Calculated properties

Formula	Space group	Theory	Volume [A^3/atom]
LiV8O12	Cc	r2SCAN+U	10.6
NbCrO₅	#129	r2SCAN+U+rVV10	13.0